Mg2CdHg2Se5 (I-4m2), at the lattice parameters of Mg2CdHg2S5 by DFT-LDA => hole eff. mass (directional harmonic avg.) 0.195 m_0
AlB3N4 (Pm), ε_[100] = +2%, uniaxial by GFN1-xTB (tight binding) (remark: doubtful) => hole eff. mass (directional harmonic avg.) 1.358 m_0
half-Heusler YNiSb by DFT (PBE) (remark: doubtful: the gap is so narrow that the bands may be inverted) => hole eff. mass (directional harmonic avg.) 0.237 m_0
willemite-II trisilicon tetranitride (I-43d), under uniaxial strain of +2.4% in the [111] direction, other dimensions fixed by GFN1-xTB (tight binding) (remark: doubtful) => hole eff. mass (directional harmonic avg.) 2.446 m_0
Al3InP4 (P-43m), (001) biaxial strain, ε = +0.5% by PBE+D3 => hole eff. mass (directional harmonic avg.) 0.350 m_0, strain energy 0.381 meV/atom, mean in-plane stress (negative in compression) 0.563 GPa
Sr2CP2Cl2 (C2/m) by PW91 => hole eff. mass (directional harmonic avg.) 0.872 m_0
Ba3HfTi2O9 (Amm2), +2.4% uniaxial strain along [001], other dimensions held by DFT (PBEsol) (remark: doubtful) => hole eff. mass (directional harmonic avg.) 1.290 m_0
niobium oxide phosphate (P4/nmm), shear strain of +2.25% between the [001] and [100] directions by DFT (PBE) => hole eff. mass (directional harmonic avg.) 2.132 m_0, strain energy 0.705 meV/atom, shear stress component 0.796 GPa
cubic perovskite caesium cadmium fluoride (Pm-3m), (001) biaxial strain, ε = -0.8% by DFT-LDA (remark: doubtful) => hole eff. mass (directional harmonic avg.) 0.953 m_0
lanthanum stannate pyrochlore, (001) biaxial strain, ε = -4.5% by DFT (PBEsol) => hole eff. mass (directional harmonic avg.) 0.952 m_0, strain energy 53.69 meV/atom, mean in-plane stress (negative in compression) -14.01 GPa
Sc2Ge2Te5 (P-3m1) by DFT-LDA => hole eff. mass (directional harmonic avg.) 0.748 m_0
Zn3InGaO6 (R3m), at 3 GPa by WC => hole eff. mass (directional harmonic avg.) 0.958 m_0
Zr2SSe3 (C2), at the lattice parameters of Sn2SSe3 by LAK => hole eff. mass (directional harmonic avg.) 2.077 m_0
B6N5P (R3), -3.6% biaxial strain in (0001), no Poisson relaxation by GLLB-SC => hole eff. mass (directional harmonic avg.) 0.774 m_0
AlCl3, sheet, -1% biaxial strain in its plane by GLLB-SC (remark: doubtful) => hole eff. mass (directional harmonic avg.) 1.921 m_0
α-germanium(IV) nitride, +2% biaxial strain in (0001), no Poisson relaxation by DFT (PBEsol) (remark: doubtful) => hole eff. mass (directional harmonic avg.) 1.333 m_0
KLaTi2O6 (Amm2) by DFT (PBE) (remark: doubtful) => hole eff. mass (directional harmonic avg.) 1.276 m_0
HgZnS2 (P6_3mc) by DFT (PBEsol) => hole eff. mass (directional harmonic avg.) 0.165 m_0, GH 22.60 GPa, E_Hill 60.92 GPa, elastic modulus C11 92.17 GPa, elastic modulus C12 51.39 GPa
Ba3SrMo4O16 (P1), (010) biaxial strain, ε = -0.75% by DFT (r2SCAN) (remark: doubtful) => hole eff. mass (directional harmonic avg.) 3.258 m_0
LiAgS2 (Pnnm) by DFT (PBEsol) (remark: doubtful) => hole eff. mass (directional harmonic avg.) 1.857 m_0
BaAlBO3F2 (P-62c) by WC (remark: doubtful) => hole eff. mass (directional harmonic avg.) 4.243 m_0
Ti4PdPt3Ge4 (P-43m) by DFT-LDA => hole eff. mass (directional harmonic avg.) 0.704 m_0
Al3GaSb2As2 (Fmm2), (001) biaxial strain, ε = -0.8% by LAK => hole eff. mass (directional harmonic avg.) 0.198 m_0
ZrSi5N8 (I-4) by DFT (PBEsol) (remark: doubtful) => hole eff. mass (directional harmonic avg.) 1.566 m_0